{"compound": "amorphous In-Ga-Zn oxide (In:Ga:Zn = 2:1:3)", "system": "Zn atom (bonded to 4 O; 3.37 Å from the defect) at interstitial H (charge -1; as a hydroxyl; nearest metals Zn at 2.5 Å, Zn at 2.6 Å, In at 2.8 Å, Ga at 3.0 Å and In at 3.2 Å)", "method": "HSE06 on r²SCAN geometries", "remark": "such values missed their lab check; a learned potential made the glass; it may ionize in a larger cell; metals trap two of the electrons, and in HSE06 such forms are almost never as stable as charge +1; includes a lasting rearrangement of the glass", "quadrupole coupling C_Q of ⁶⁷Zn [MHz]": -24.4}